formula; symmetry; case; theory; remark; result; lab value
HfSiP2Cl2; Pm; at 0.5 GPa; r2SCAN+D3(BJ); -; "a 5.872 Å; unit-cell parameter b 3.542 Å; unit cell dimension c 6.760 Å; ρ_calc 4.009 g/cm^3; ⟨dNN⟩ 2.281 Å; mean first-shell distance at the Cl site 2.484 Å"; -
CsCl-type MgRh; -; -; PET-MAD-S 1.6 (machine-learned potential); -; K0 114 GPa; -
cubic Sr₂CaMoO₆; Fm3̄m; at 4.5 GPa; r2SCAN; without LO-TO splitting; top zone-centre optical mode 887 cm^-1; -
rock salt ScN; -; +3% biaxial strain in the (001) plane, other dimensions held; LDA; -; calculated band gap Eg 0.00 eV; unstrained ScN (Fm-3m): band gap = 0.9 eV